{"formula": "PtS", "sg": "P42/mmc", "observed": "formation enthalpy -20.18 kcal/mol (298 K)", "xc": "r2SCANh", "heat of formation [eV per atom]": -0.6}
{"formula": "V3Mn2O8(3 1 -1) surface", "sg": "C2/m", "xc": "r²SCAN", "ionization potential [eV]": 4.8}
{"formula": "TlPd5As(1 1 3) surface", "sg": "P4/mmm", "xc": "r²SCAN", "surface formation energy [J/m2]": 1.3}
{"formula": "CdSiN2", "sg": "Pna21", "xc": "a search for surface states (r2SCAN)", "computed extent of unoccupied surface states into the band gap [eV]": 0.18, "computed energy by which filled surface states extend into the bandgap [eV]": 0.30, "computed total extent of surface states into the band gap [eV]": 0.49}
{"formula": "Ca8Y", "sg": "I4/mmm", "xc": "r2SCAN+rVV10", "elongation of the equilibrium morphology": 1.11, "Wulff shape flatness": 1, "area-weighted mean surface energy from the Wulff construction [J/m2]": 0.55, "5 nm particle formation energy [eV per atom]": 0.237, "sphericity of the equilibrium crystal shape": 0.92}
{"formula": "Li2CoTi4O20As4", "sg": "P1", "xc": "r2SCAN+U", "theoretical density [g cm⁻³]": 3.96, "decomposition energy ΔE_d (compound minus competing phases) [meV/atom]": 8}
{"formula": "SrBeAsO4F", "sg": "Cc", "xc": "r2SCAN+rVV10", "V/N [Å³/atom]": 12}
{"formula": "GaCdAgTe3", "sg": "Cc", "xc": "G0W0 from r2SCAN (with r2SCAN's spin-orbit coupling added)", "computed lowest direct energy gap at the G0W0 level including spin–orbit interaction [eV]": 1.06, "computed difference between the direct and fundamental band gaps (G0W0+SOC) [eV]": 0.00}
{"formula": "CuPdO2", "sg": "P42/mmc", "xc": "r²SCAN", "K_0 [GPa]": 172}
{"formula": "Bi4InS7", "sg": "Cm", "xc": "r2SCAN+rVV10", "theoretical density [g cm⁻³]": 6.58, "decomposition energy ΔE_d (compound minus competing phases) [meV/atom]": 76, "atomization energy per atom [eV per atom]": 3.30, "density of states at the Fermi energy [per eV per atom]": 0.38}
{"formula": "Ga2Y4N", "sg": "I4/mmm", "xc": "r²SCAN", "heat of formation [eV per atom]": -0.9}
{"formula": "AlNaSiO4", "sg": "P213", "xc": "r²SCAN", "total magnetic moment per atom [Bohr magnetons per atom]": 0.0}
{"formula": "ZnIn2SnAs4", "sg": "I-42m", "case": "(102) surface", "xc": "r2SCAN+rVV10", "ionization potential [eV]": 5.1}
{"formula": "LiGeTe2", "sg": "P-1", "xc": "r2SCAN+rVV10", "computed energy gap [eV]": 0.6}
{"formula": "KSrBi2", "sg": "C2/m", "xc": "r²SCAN", "average formation energy E_f for a vacancy set [eV]": 0.53}
{"formula": "GaCdSm", "sg": "P-62m", "xc": "r²SCAN", "formation energy E_f of the most favorable swap defect between two different elements [eV]": 0.32}